* a-SiO₂ (4.1 OH/nm²), surface Si atom (bonded to 4 O, and to O of the adsorbate; 1.5 Å below the adsorbate-free surface's top heavy atom) beside intact adsorbed Hf(OMe)4, coverage 0.69 × 10¹⁴ cm⁻²: r2SCAN on r2SCAN+rVV10 geometries (remark: one small patch, and a learned potential made the glass; the surface is metastable, as it has a lower form) Bader effective charge of silicon in the ground state 3.23 e, QTAIM charge of Si in the presence of the core hole, including the hole's charge 3.40 e
* bare Si(100) p(2×2) surface with tilted dimers, surface Si atom (bonded to 3 Si, and to C of the adsorbate; 0.3 Å below the adsorbate-free surface's top heavy atom) beside reacted acetylacetone (enol) (split into C5H7O (on Si) and OH (on Si)), coverage 0.85 × 10¹⁴ cm⁻²: r2SCAN on r2SCAN+rVV10 geometries (remark: other products may be lower) Bader effective charge of silicon in the ground state 0.56 e, QTAIM charge of Si in the presence of the core hole, including the hole's charge -0.56 e
* amorphous Si₃N₄ bearing 4.3 NH₂ groups and 4.3 NH groups per square nanometer, surface Si atom (bonded to 4 N, and to N of the adsorbate; 1.7 Å below the adsorbate-free surface's top heavy atom) beside intact adsorbed pyridine, coverage 0.86 × 10¹⁴ cm⁻²: r2SCAN on r2SCAN+rVV10 geometries (remark: one small patch, and a learned potential made the glass; the surface is metastable, as it has a lower form) Bader effective charge of silicon in the ground state 3.05 e, QTAIM charge of Si in the presence of the core hole, including the hole's charge 2.86 e